Simulation summary

optB88-vdW//r2SCAN+rVV10 predicts that the reaction Si-H* + butanal → Si-(butanal·H)* on Si(100)-(2×1), with one H on each dimer atom (1.18 nm² cell) (remark: not checked against measurements) has a reaction energy with the products still adsorbed, referenced to the separated reactants of -1.82 eV.
rev-vdW-DF2 predicts that the reaction CH2CCC* → CHCCC* + H* on Ru(0001) (remark: not checked against measurements) has a ΔEr (each adsorbed species calculated separately) of -0.12 eV.
optB88-vdW//rev-vdW-DF2 predicts that the step TaF5* + H* → TaF4* + HF* on TaSi2(10-12) with Si termination (remark: this method puts whole depositions too far uphill) has a ΔEr (each adsorbed species calculated separately) of 1.05 eV.
optB88-vdW//r2SCAN+rVV10 gives the reaction N-H* + RuO4 → N-RuO3(OH)* on amorphous Si2N2O with 1.7 NH2, 3.4 OH and 3.4 NH per nm² (1.18 nm² cell) (remark: not checked against measurements; its edge-sharing tetrahedra may be unusually reactive; one patch of a glass that a learned potential made; the slab has a lower form) a reaction energy with the products still adsorbed, referenced to the separated reactants of 0.27 eV.